Calculated properties

We ran ωB97M-V//ωB97X-D3(BJ) on the gas-phase oxidative addition Ir(hfac)(CO) + CH4 → IrH(hfac)(CH3)(CO) (hfac: hexafluoroacetylacetonate) (remark: this method missed its lab check on transition metals' reaction enthalpies) and found that its 298 K reaction enthalpy is -126.5 kJ mol⁻¹, its Gibbs free energy of the products relative to the reactants at 100 °C and 1 bar is -76.4 kJ mol⁻¹, its Gibbs free energy of the products relative to the reactants at 200 °C and 1 bar is -62.8 kJ mol⁻¹, its Gibbs free energy of the products relative to the reactants at 300 °C and 1 bar is -49.4 kJ mol⁻¹ and its Gibbs free energy of the products relative to the reactants at 400 °C and 1 bar is -36.2 kJ mol⁻¹.
When gas-phase oxidative addition of Si<sub>2</sub>H<sub>6</sub> at Ru(cod)(CO)<sub>2</sub> to form Ru(SiH<sub>3</sub>)<sub>2</sub>(cod)(CO)<sub>2</sub> (cod: 1,5-cyclooctadiene) is calculated with r2SCAN-D4//ωB97X-D3(BJ) (remark: the same calculation in ωB97M-V missed its lab check on transition metals' reaction enthalpies), the 298 K reaction enthalpy is -145.5 kJ mol⁻¹.
We ran PW6B95-D3(BJ)//ωB97X-D3(BJ) on Al(CH<sub>3</sub>)<sub>3</sub> + SiHCl → Al(SiHClCH<sub>3</sub>)(CH<sub>3</sub>)<sub>2</sub> (insertion, gas phase) (remark: an atom bridges the metal and another atom in the product) and found that its 298 K reaction enthalpy is -195.5 kJ mol⁻¹.
When gas-phase ligand exchange between CoCl<sub>2</sub> and SiH<sub>2</sub>I<sub>2</sub> to form CoClI and SiH<sub>2</sub>ClI is calculated with r2SCAN-D4//ωB97X-D3(BJ) (remark: not checked against measurements), the 298 K reaction enthalpy is -30.5 kJ mol⁻¹.
When the gas-phase ligand exchange Sc(acac)3 + AlH3 → ScH(acac)2 + AlH2(acac) (acac: acetylacetonate) is calculated with PBE0-D3(BJ)//ωB97X-D3(BJ) (remark: not checked against measurements), the 298 K reaction enthalpy is -10.9 kJ mol⁻¹.
When the gas-phase protolysis SiBr3OH + H2O → SiBr2(OH)2 + HBr is calculated with PBE0-D3(BJ)//ωB97X-D3(BJ), the 298 K reaction enthalpy is -21.9 kJ mol⁻¹.
We ran CCSD(T)//ωB97X-D3(BJ) on gas-phase ligand exchange between NbH<sub>2</sub>F<sub>3</sub> and SiH<sub>4</sub> to form NbH<sub>3</sub>F<sub>2</sub> and SiH<sub>3</sub>F (remark: not checked against measurements) and found that its 298 K reaction enthalpy is -8.2 kJ mol⁻¹.
We ran PBE0-D3(BJ)//ωB97X-D3(BJ) on the gas-phase protolysis Ru(acac)2(CO)2 + H2O2 → Ru(acac)(OOH)(CO)2 + Hacac (Hacac: acetylacetone (enol), acac: acetylacetonate) (remark: the same calculation in ωB97M-V missed its lab check on transition metals' reaction enthalpies) and found that its 298 K reaction enthalpy is 81.9 kJ mol⁻¹.
We ran PW6B95-D3(BJ)//ωB97X-D3(BJ) on the gas-phase reaction Rh(Me-amd)(CO)<sub>2</sub> + H<sub>2</sub>S → RhH(Me-amd)(SH)(CO)<sub>2</sub> (Me-amd: N,N'-dimethylacetamidinate) (remark: the same calculation in ωB97M-V missed its lab check on transition metals' reaction enthalpies; a species has a lower, rearranged form) and found that its 298 K reaction enthalpy is 18.7 kJ mol⁻¹.
We ran CCSD(T)//ωB97X-D3(BJ) on the gas-phase silylation reaction Ga(CH<sub>3</sub>)<sub>3</sub> + Si<sub>2</sub>Cl<sub>6</sub> → Ga(SiCl<sub>3</sub>)(CH<sub>3</sub>)<sub>2</sub> + SiCl<sub>3</sub>CH<sub>3</sub> (remark: not checked against measurements) and found that its 298 K reaction enthalpy is -55.1 kJ mol⁻¹.
When gas-phase ligand exchange between Al(CH<sub>3</sub>)<sub>2</sub>Cl and SiH(CH<sub>3</sub>)<sub>3</sub> to form AlH(CH<sub>3</sub>)Cl and Si(CH<sub>3</sub>)<sub>4</sub> is calculated with PBE0-D3(BJ)//ωB97X-D3(BJ) (remark: not checked against measurements), the 298 K reaction enthalpy is 2.5 kJ mol⁻¹.
We ran r2SCAN-D4//ωB97X-D3(BJ) on F + Si(CH<sub>3</sub>)<sub>4</sub> → HF + Si(CH<sub>2</sub>)(CH<sub>3</sub>)<sub>3</sub> (abstraction, gas phase) and found that its 298 K reaction enthalpy is -149.5 kJ mol⁻¹.
We ran PBE0-D3(BJ)//ωB97X-D3(BJ) on gas-phase ligand exchange between TiHCl<sub>3</sub> and AlH<sub>3</sub> to form TiH<sub>2</sub>Cl<sub>2</sub> and AlH<sub>2</sub>Cl (remark: not checked against measurements) and found that its 298 K reaction enthalpy is 35.6 kJ mol⁻¹.
When the gas-phase protolysis TiCpCl2F + HF → TiCpClF2 + HCl is calculated with PW6B95-D3(BJ)//ωB97X-D3(BJ) (remark: the same calculation in ωB97M-V missed its lab check on transition metals' reaction enthalpies), the 298 K reaction enthalpy is -14.8 kJ mol⁻¹.
We ran r2SCAN-D4//ωB97X-D3(BJ) on the gas-phase ligand exchange Ir(hfac)(CO)2 + BH3 → IrH(CO)2 + BH2OC(CF3)(CHC(CF3)(O)) (hfac: hexafluoroacetylacetonate) (remark: not checked against measurements) and found that its 298 K reaction enthalpy is 33.7 kJ mol⁻¹.
We ran PW6B95-D3(BJ)//ωB97X-D3(BJ) on the oxidative addition reaction Ru(dmbd)(CO)<sub>2</sub> + PH<sub>3</sub> → RuH(dmbd)(PH<sub>2</sub>)(CO)<sub>2</sub> in the gas phase (dmbd: 2,3-dimethylbutadiene) (remark: the same calculation in ωB97M-V missed its lab check on transition metals' reaction enthalpies; a species has a lower, rearranged form) and found that its 298 K reaction enthalpy is -49.8 kJ mol⁻¹.